First-principles data

Compound, Case, Theory, Remark, Energy gain per atom on clustering of isolated adatoms (positive if clustering is favourable) [eV]
"SiO2(101)-supported In_6 (α-cristobalite phase, 2.4 –OSiMe3 and 2.4 –OH per nm² of surface)", "most favorable adsorption geometry found, cluster unreacted with the surface", rev-vdW-DF2, the same calculation in r2SCAN+rVV10 missed its lab check; an atom lies within the surface; may include a change of the surface itself; includes the cost of raising sunken adatoms to the surface, 1.04